Crystal; Symmetry; Case; Method; Calculated Eg [eV]; observed
Pb5SSe3Te; R3m; -; HSE06; 0.73; -
InAl₅P₃Bi₃; P3m1; on the lattice of InAl5P3Sb3; HSE06; 0.00; -
CaY2S3O; Cm; -; DD-r²SCANH; 4.18; -
KGeO₆I; P312; -; HSE06; 4.79; -
V₅Zn; Cmmm; -; HSE06; 0.00; -
ZrMgSi; P-6m2; on the lattice of ZrZnSi; AM05; 0.00; -
ZrTe₂; R-3m; +0.5% biaxial strain in the (0001) plane; rVV10; 0.00; -
MgHg2Se3; P63mc; on the lattice of MgCd2Se3; BLYP+SOC; 0.00; -
SiGe3O8; P-4; -2.4% biaxial strain in the (001) plane; rev-vdW-DF2; 4.17; -
AlAsSiSe; P3m1; -; HSE06+D3; 1.70; -
CoGa₂Se₄; I-42m; -; HSE06; 2.31; -
LiYSe₂; P4/mmm; on the lattice of LiYS2; r²SCAN; 0.32; -
Pd₄Ag₃Au; R-3m; -; r²SCAN+rVV10; 0.00; -
W₅NbAl₂; P-4m2; -; HSE06; 0.00; -
BeScAlSe₄; I-4; -; DD-r²SCANH; 3.51; -
Hf₃Pt₃Ge₂C; I-4m2; on the lattice of Ti3Pt3Ge2C; r²SCAN; 0.45; -
Ti₃Se₃S₂Te; P1; -; LDA; 0.00; -
r-BS; -; -; r²SCAN+rVV10; 2.23; optical gap = 3.1 eV (rhombohedral (r-BS), powder, absorption onset at 400 nm, p-type, UV-vis absorption)
WRuNi2; Cmmm; -; PBEsol; 0.00; -
ScZr₂AgCu₂Al₃; Amm2; -; HSE06; 0.00; -
SnS; Cmc2₁; -; HSE06; 1.39; SnS (Pnma): band gap = 1.09 eV (300 K, indirect)
WO3; Pbcm; -0.75% uniaxial strain along [100]; PBEsol; 1.22; unstrained WO3 (phase not stated): band gap = 2.7 eV (indirect, approximate)
CsAgCdTe₂; I-4m2; -; mBEEF; 1.41; -
CdI2-type SiS₂; -; +1% uniaxial strain along [11-20], other dimensions held; mBJ; 2.24; -